r2SCAN predicts that the (001) surface of Sc2Ti2N3 [C2/m] (ending in Ti over N) has a half the trace of the surface stress tensor (tensile positive) of 1.1 N/m.

HSE06 predicts that the (010) surface of Cu2CdGeSe3S [#8] (CuSe-terminated, with CdGeSeS beneath, from the bulk band edges) has an ionization potential of 5.86 eV.

HSE06 gives a H–H defect pair (H_i–H_i) in sphalerite (zinc sulfide) (remark: shallow levels aren't counted) a q_max (most positive stable charge) of 2 e and a lowest stable charge state of 0 e.

HSE06 predicts that the (110) surface of MgRu2O6 [#136] (terminated by 2 O, with O beneath, from the bulk band edges) has a conduction band minimum below the vacuum level of 6.51 eV.

r2SCAN predicts that the (001) surface of LaMnSi [P4/nmm] (ending in La over Si) has an E_surf of 0.62 J m-2.

r²SCAN with HSE06 band edges predicts that a Ba-site vacancy (V_Ba) in ordered Ba0.5Sr0.5O [#166] has a zero-phonon energy for electron capture at a centre of charge -1 of 3.03 eV, a reorganisation energy λ for electron capture by a centre of charge -1 of 0.82 eV, a mean energy of the phonons coupled to electron capture by a center of charge -1 of 35 meV, a lower bound on the Huang–Rhys factor S for electron capture in charge state -1 of 23.4, a classical barrier for nonradiative electron capture in the -1 charge state of 1.50 eV and a photoluminescence peak energy for radiative recombination of a conduction-band electron with the defect in charge state -1 of 2.21 eV.

r²SCAN with HSE06 band edges predicts that a Zr-for-Sc substitution (Zr_Sc) in YScO2Se [#11] (remark: further charges may be stable) has a free-to-bound emission linewidth at room temperature (hole capture in charge state 0) of 0.43 eV.

HSE06 gives the (100) surface of K2Ni(H2P2O7)2·2H2O [P-1] (ending in H (out of HO) over O (out of HO) and K, from the bulk band edges) an ionization potential of 7.34 eV.

r2SCAN predicts that the (001) surface of Gd5In3O [I4/mcm] (ending in half a plane of Gd over GdIn2) has a WF of 2.54 eV.

r2SCAN predicts that the (100) surface of Sr3Au4Sn4 [Immm] (ending in Sr3Au4Sn4 over Sr3Au4Sn4) has a WF of 3.41 eV.

r²SCAN with HSE06 band edges gives a B-site vacancy (V_B) in MgB9N [#166] (18h position, fractional coordinates 0.11, 0.89, 0.54) a ZPL for capture of a valence-band hole (initial charge state -2) of 2.07 eV, a reorganization energy for hole capture by the q = -2 defect of 0.53 eV, an average phonon energy for hole capture in charge state -2 of 64 meV, a HR factor S, lower limit (h⁺ capture, charge state -2) of 8.3, a classical nonradiative hole-trapping barrier (defect charge -2 before capture) of 1.11 eV and an emission peak energy for radiative hole capture in charge state -2 of 1.54 eV.

HSE06 gives an Al-for-Ge substitution (Al_Ge) in quartz-type germanium dioxide a zero-phonon energy for electron capture at a centre of charge 0 of 4.04 eV, a reorganisation energy λ for electron capture by a centre of charge 0 of 1.29 eV, a mean energy of the phonons coupled to electron capture by a center of charge 0 of 69 meV, a lower bound on the Huang–Rhys factor S for electron capture in charge state 0 of 18.6, a classical barrier for nonradiative electron capture in the 0 charge state of 1.45 eV and a photoluminescence peak energy for radiative recombination of a conduction-band electron with the defect in charge state 0 of 2.74 eV.

r²SCAN with HSE06 band edges gives a H interstitial (H_i) in Al4GeO8 [#12] (in the growth limit that most favours this defect) a defect formation energy at mid-gap of 0.89 eV.

r²SCAN+rVV10 gives the (111) surface of Cu2HgSiTe2Se2 [#42] (terminated by a half-occupied layer of Hg, with Se beneath, from the bulk band edges) an ionization potential of 4.90 eV.

r2SCAN gives the (10-11) surface of 3R-calcium digermanide [#166] (Ge-terminated, with Ca beneath) an E_surf of 0.89 J m-2.

r2SCAN gives the (100) surface of Y2CoB10 [Pbam] (ending in half a plane of YB2 over B and, on the other side, ending in half a plane of YB2 over YB2) a γ_avg of 2.54 J m-2 and a half the trace of the mean surface stress tensor (tensile positive) of 1.5 N/m.

r2SCAN gives Al on Hf's site next to N on O's site in monoclinic HfO2 [P21/c] a metastable (+/2+) thermodynamic transition level above the valence band edge of 1.70 eV, a metastable (0/+) thermodynamic transition level above the valence band edge of 1.54 eV, a metastable (-/0) thermodynamic transition level above the valence band edge of 1.43 eV and a metastable (2-/-) thermodynamic transition level above the valence band edge of 1.60 eV.

HSE06 gives a substitutionally disordered alloy of In0.208La1.792O3 [#206] a theoretical band gap with SOC of 4.51 eV, a theoretical minimum direct band gap of 4.68 eV and a theoretical bandgap bowing coefficient b of 2.37 eV.

HSE06 gives a Cl-for-O substitution (Cl_O) in KSnO(PO4) [#33] (position 4a, x/a = 0.24, y/b = 0.54, z/c = 0.68) (remark: further charges may be stable) a (-/+) thermodynamic transition level above the valence band edge of 4.20 eV and a (-/+) thermodynamic transition level below the conduction band edge of 0.98 eV.

r2SCAN predicts that the (131) surface of tri-α-PbO2-type zinc tantalate (terminated by 2 O, with O and 2 O beneath) has an E_surf of 1.09 J m-2.

r²SCAN with HSE06 band edges predicts that a H interstitial (H_i) in monoclinic wolframite scandium niobate (remark: further charges may be stable) has a ZPL for capture of a valence-band hole (initial charge state 0) of 4.36 eV, a reorganization energy for hole capture by the q = 0 defect of 0.88 eV, an average phonon energy for hole capture in charge state 0 of 84 meV, a HR factor S, lower limit (h⁺ capture, charge state 0) of 10.5, a classical nonradiative hole-trapping barrier (defect charge 0 before capture) of 3.45 eV and an emission peak energy for radiative hole capture in charge state 0 of 3.48 eV.

r2SCAN predicts that the (100) surface of YAsP4 [P21/m] (ending in Y over As, from the bulk band edges) has an ionization potential of 5.03 eV.

r²SCAN+rVV10 gives AgHgBr3 [Cmc21] a theoretical 1L band gap of 1.41 eV and a theoretical monolayer band gap with spin-orbit coupling of 1.41 eV.

r2SCAN predicts that a neutral Cu vacancy in Cu2BeGeS4 [I-42m] (Cu-rich) has an unrelaxed defect formation energy of 0.67 eV.

r²SCAN+rVV10 with HSE06 band edges gives N on Se's site in YPSe3S [P-1] (site 2i at 0.12 0.53 0.77) a number of singly occupied orbitals in the +1 charge state of 0.00, a number of singly occupied orbitals in the 0 charge state of 1 and a number of singly occupied orbitals in the -1 charge state of 0.00.

r²SCAN with HSE06 band edges predicts that Ag vacancy in SrAgSF [P4/nmm] (remark: The perfect crystal gains by a distortion that a defect or a carrier set off in another calculation, so it is probably unstable at 0 K, and these numbers are for the undistorted form) has a (-/0) thermodynamic transition level above the valence band edge of 0.05 eV and a (-/0) thermodynamic transition level below the conduction band edge of 2.27 eV.

r2SCAN gives the (110) surface of Ti3P-type Ta3Ge (Ta-terminated, with Ta and TaGe beneath) an outward relaxation of surface Ta atoms relative to the slab center of -0.34 Å.

r²SCAN+rVV10 gives HAs2PO6 [#14] an E_exf of 13.7 meV Å⁻², an E_exf of 32 meV atom⁻¹, a monolayer ionization energy of 7.29 eV and a χ (monolayer) of 2.14 eV.

HSE06 gives the (110) surface of spinel MgGa2O4 [Fd-3m] (ending in half a plane of Ga over O, from the bulk band edges) an ionization potential of 7.74 eV.

r2SCAN gives the (121) surface of YCrS3 [#62] (terminated by S (out of 3 S), with 2 S (out of 3 S) and S beneath, from the bulk band edges) a conduction band minimum below the vacuum level of 5.34 eV.

r²SCAN+U gives the (110) surface of Gd4Mo4O11 [Pbam] (ending in 2 Mo over Mo2O2, from the bulk band edges) an ionization potential of 4.61 eV.

HSE06 gives a Sn-for-In substitution (Sn_In) in CuMgInTe3 [#8] a (0/+) thermodynamic transition level above the valence band edge of 0.87 eV, a (0/+) thermodynamic transition level below the conduction band edge of 0.55 eV, a (-/0) thermodynamic transition level above the valence band edge of 1.14 eV and a (-/0) thermodynamic transition level below the conduction band edge of 0.28 eV.